Computed values

Task: estimate the HSE06 hybrid DFT result for Cs2NaAs (space group P63/mmc, No. 194).
Answer: calculated energy gap 0.96 eV

Q: What does r2SCAN meta-GGA give for WSiO5 (space group P4/n, No. 85)?
A: The mass per unit volume is 5.77 g/cm^3, the ΔE vs. competing phases is 25 meV/atom and the cohesion energy is 6.43 eV atom⁻¹.

Task: estimate the r²SCAN+rVV10 result for the (011) surface of palladium disulfide (space group C2/c, No. 15) (remark: may be polar).
Answer: γ_surf 1.03 J m-2

Q: What does RPBE give for the (112) surface of Cu6GaGe (space group P4/mmm, No. 123) (slab: large)?
A: The DFT (RPBE) adsorption energy for H* is -0.12 eV, the DFT (RPBE) adsorption energy for S* is -0.84 eV and the RPBE adsorption energy difference E_ads(H) − E_ads(S) is 0.71 eV.

Q: What does the study of a defect (r²SCAN, along one configuration coordinate) give for an As-for-Se substitution (AsSe) in Li3Cu2Al5Se4S6 (space group C222, No. 21)?
A: The room-temperature spectral width of the acceptor emission is 0.39 eV and the Huang–Rhys parameter S of the defect center is 11.2.

Q: What does DFT (PBEsol) give for Hf7SnB12Sb (space group P3m1, No. 156)?
A: The average volume per atom is 11.9 Å^3/atom.

Task: estimate the DD-r²SCANH with spin-orbit coupling result for CsGaH3 (space group P-1, No. 2).
Answer: calculated energy gap 5.46 eV

Q: What does r2SCAN meta-GGA give for LaCuSb (space group P63/mmc, No. 194)?
A: The mass per unit volume is 7.22 g/cm^3, the ΔE vs. competing phases is 93 meV/atom, the cohesion energy is 4.39 eV atom⁻¹ and the DOS at the Fermi level is 0.10 per eV per atom.

Task: estimate the r2SCAN meta-GGA result for Sm3Ru2GaGe2 (space group Cmcm, No. 63).
Answer: incompressibility 87 GPa

Q: What does r²SCAN+rVV10 give for Ta3InC2 (space group P63/mmc, No. 194)?
A: The mass per unit volume is 13.60 g/cm^3, the ΔE vs. competing phases is 20 meV/atom, the cohesion energy is 7.72 eV atom⁻¹ and the DOS at the Fermi level is 0.10 per eV per atom.

Q: What does r²SCAN+rVV10 give for Rb3TaTe4 (space group Pnma, No. 62)?
A: The incompressibility is 15 GPa.

Task: estimate the DFT-LDA result for Zr6Al4N3 (space group Cmcm).
Answer: net spin moment 0.00 Bohr magnetons per atom

Task: estimate the r2SCAN meta-GGA result for WMo6Be6B8 (space group P63/m, No. 176) (remark: with spin-orbit coupling).
Answer: ΔE vs. competing phases 33 meV/atom

Q: What does the study of doping limits (r²SCAN, against HSE06's band edges) give for Y2CuPaO6 (space group R-3m, No. 166)?
A: The p-type doping limit relative to the valence band maximum is 0.53 eV and the CBM energy minus n-type Fermi-level pinning energy is 2.30 eV.

Q: What does r²SCAN+rVV10 give for Sr3Bi2O (space group Cmcm, No. 63)?
A: The modulus of rigidity is 23 GPa and the elastic modulus is 59 GPa.

Task: estimate the r²SCAN, against HSE06's band edges result for H in an interstitial position (H_i) in Be3SeS2 (space group Pmc21, No. 26).
Answer: donor level below the CBM 2.54 eV, acceptor ionization energy 1.32 eV, depth ΔE of the deepest defect level from the closer of E_c and E_v 1.32 eV and formation energy of interstitial H⁺ with the Fermi level at the valence band maximum 1.41 eV

Task: estimate the r2SCAN meta-GGA result for Ta14O17 (space group I4/mmm, No. 139).
Answer: net spin moment 0.00 Bohr magnetons per atom

Task: estimate the r2SCAN meta-GGA result for the (100) surface of MgHf2O5 (space group Cmcm, No. 63).
Answer: γ_surf 1.13 J m-2

Q: What does r²SCAN+rVV10 give for (CS2)(S12) (space group R-3m)?
A: The incompressibility is 12 GPa.

Task: estimate the DD-RSH-CAM with spin-orbit coupling result for BeWN2 (space group P63mc, No. 186).
Answer: calculated energy by which the lowest direct gap exceeds the band gap with the DD-RSH-CAM functional 0.17 eV

Task: estimate the RPA, on RPBE's structures result for the (0001) surface of Ni3Ga2GeSi3 (space group P3m1, No. 156) (sites: 2).
Answer: ΔE_H* (RPA) -0.18 eV, ΔE_ads of CO at the RPA level -0.20 eV and RPA adsorption energy of H relative to that of CO 0.01 eV

Q: What does r2SCAN meta-GGA give for the (001) surface of HfGeAs (space group P4/nmm, No. 129)?
A: The γ_surf is 0.85 J m-2.

Q: What does r2SCAN meta-GGA give for KNbTeO6 (space group P41, No. 76)?
A: The mass per unit volume is 4.34 g/cm^3, the ΔE vs. competing phases is -63 meV/atom and the cohesion energy is 4.99 eV atom⁻¹.

Q: What does r2SCAN meta-GGA give for PaB2C (space group Cmmm, No. 65)?
A: The average volume per atom is 11.4 Å^3/atom.